Computed values

When FeNiPt$_{2}$ (No. 123) is calculated with PBEsol (remark: doubtful: the cell and its end members may not have kept one structure), the enthalpy of mixing ΔH$_{mix}$ from the Pm$\bar{3}$m end members Ni$_{3}$Fe and Pt$_{3}$Fe is -44.00 meV atom⁻¹.